Computed values

| Formula | Space group | Case | Functional | Remark | Maximum site-projected spin moment [Bohr magnetons] |
|---|---|---|---|---|---|
| C10H24Cu2N4O8 | P-1 | at 1 GPa | HISS | not the ground state | 0.749 |
| AlCo$_{4}$W | F$\bar{4}$3m | - | r²SCAN | doubtful | 1.526 |